Within r2SCAN meta-GGA, substitutional Cr on the Ga site at a pure-screw threading dislocation (b = c) in GaN (gallium(III) nitride) (space group P6_3mc) (b = [0001], line direction [0001], lowest-energy core found, one defect every 10.4 Å along the line) (remark: an electronic state is unsure) is found to have a nearest-neighbor distance of Cr at the dislocation core, charge state +1 of 1.77 Å, a Löwdin charge on Cr at the dislocation core in charge state +1 of 0.98 e, a Hirshfeld magnetic moment of Cr at the dislocation core in charge state +1 of 1.95 μB, a distance of the lowest-energy site from the dislocation core centre, charge state +1 of 1.7 Å and a ΔV/V (Voronoi) of its most favorable site in the clean core (q = +1) of 7.6 %.

Cr interstitial at the interstitial-type Frank partial dislocation in Si (silicon) (space group Fd-3m) (Burgers vector 1/3⟨111⟩, line along ⟨110⟩, fault plane (111), core structure: 5/7 ring, with every atom fourfold, one defect per 15.4 Å of line) was studied in r2SCAN meta-GGA, where its nearest-neighbor distance of Cr at the dislocation core, charge state +1 equals 2.55 Å, its Löwdin charge on Cr at the dislocation core in charge state +1 equals 0.78 e, its Hirshfeld magnetic moment of Cr at the dislocation core in charge state +1 equals 3.82 μB, its distance of the lowest-energy site from the dislocation core centre, charge state +1 equals 2.3 Å and its ΔV/V (Voronoi) of its most favorable site in the clean core (q = +1) equals 0.8 %.

Cr on Ni's site at the 1/2⟨110⟩ edge dislocation in Ni (space group Fm-3m) (Burgers vector 1/2⟨110⟩, line along ⟨112⟩, glide plane (111), one defect per 8.7 Å of line) was studied in RPBE, where its Cr nearest-neighbour distance at the dislocation core equals 2.43 Å, its Löwdin atomic charge of Cr at the dislocation core equals 0.26 e, its core-centre distance of the minimum-energy site equals 1.2 Å and its ΔV/V (Voronoi) of its most favorable site in the clean core equals 5.1 %.